Simulation summary

When AlCp adsorbed on Al/Cu-terminated θ-CuAl2(101) is calculated with rev-vdW-DF2, the zero-point energy change on adsorption (ΔZPE) is 0.03 eV, the net QTAIM charge on the adsorbate is 0.39 e, the ΔΦ_ads at an area of 1.41 nm² per adsorbate is -0.43 eV and the largest harmonic frequency of the adsorbed species is 3155 cm^-1.
When Hhfac adsorbed on Al/Cu-terminated η2-CuAl(001) (axes b < c < a) (Hhfac: hexafluoroacetylacetone (enol)) is calculated with rev-vdW-DF2, the zero-point energy change on adsorption (ΔZPE) is -0.01 eV, the net QTAIM charge on the adsorbate is -1.78 e, the ΔΦ_ads at an area of 1.48 nm² per adsorbate is 0.51 eV and the largest harmonic frequency of the adsorbed species is 3116 cm^-1.
We ran rev-vdW-DF2 on Al(N(CH3)2)2(acac) adsorbed on Al/Ru-terminated RuAl(110) (acac: acetylacetonate) and found that its zero-point energy change on adsorption (ΔZPE) is 0.01 eV, its net QTAIM charge on the adsorbate is -0.70 e, its ΔΦ_ads at an area of 1.77 nm² per adsorbate is -0.85 eV and its largest harmonic frequency of the adsorbed species is 3099 cm^-1.
We ran rev-vdW-DF2 on Al(CH3CH(CH2)CH3)2Cl on Al-terminated Ni2Al3(10-11) and found that its zero-point energy change on adsorption (ΔZPE) is -0.06 eV, its net QTAIM charge on the adsorbate is -0.65 e, its ΔΦ_ads at an area of 1.93 nm² per adsorbate is -0.03 eV and its largest harmonic frequency of the adsorbed species is 3005 cm^-1.
When SiHCl3 on the Ni/Si-terminated NiSi(010) surface (b < a < c setting) is calculated with rev-vdW-DF2 (remark: some starts fell apart, so it may be short-lived), the zero-point energy change on adsorption (ΔZPE) is -0.03 eV, the net QTAIM charge on the adsorbate is -0.93 e, the ΔΦ_ads at an area of 1.16 nm² per adsorbate is 0.23 eV and the largest harmonic frequency of the adsorbed species is 1370 cm^-1.